Simulation summary

At the r2SCAN level, chalcopyrite ZnGeAs2 (space group I-42d) shows a shear modulus of 44 GPa and a Young's modulus of 109 GPa.